Computed values

Task: estimate the r²SCAN result for Mg2AlTaN4 (Pmn21).
Answer: αe 1.24, electron polaron binding energy 119 meV, effective mass of the electron polaron 1.3 m_0, hole–LO-phonon Fröhlich coupling αh 1.70, polaron binding energy Ep (holes) 164 meV and hole-polaron mass m_pol 2.6 m_0

Task: estimate the HSE06 + SOC result for holes in Sr2ZnGe2O7 (P-421m) (remark: The holes are so heavy that they may hop rather than move in bands, which the calculation assumes).
Answer: 900 K Seebeck coefficient when doped to 1e+18 carriers per cubic centimeter 863 μV K⁻¹, 900 K Seebeck coefficient when doped to 1e+19 carriers per cubic centimeter 665 μV K⁻¹, 900 K Seebeck coefficient when doped to 1e+20 carriers per cubic centimeter 467 μV K⁻¹ and 900 K Seebeck coefficient when doped to 1e+21 carriers per cubic centimeter 269 μV K⁻¹

Q: What does r²SCAN and r²SCAN+rVV10 give for WMo3Se4S4 (P3m1)?
A: The ion-clamped dielectric constant is 12.1, the ε0 − ε∞ is 0.19, the refr. index is 3.48, the birefringence Δn is 1.404, the reflectivity below the band gap is 0.307 and the electronic polarizability is 43.6 Å³ per formula unit.

Q: What does HSE06 + SOC give for holes in Al4C2SeS (I-4)?
A: The 900 K Seebeck coefficient when doped to 1e+18 carriers per cubic centimeter is 776 μV K⁻¹, the 900 K Seebeck coefficient when doped to 1e+19 carriers per cubic centimeter is 578 μV K⁻¹, the 900 K Seebeck coefficient when doped to 1e+20 carriers per cubic centimeter is 381 μV K⁻¹ and the 900 K Seebeck coefficient when doped to 1e+21 carriers per cubic centimeter is 196 μV K⁻¹.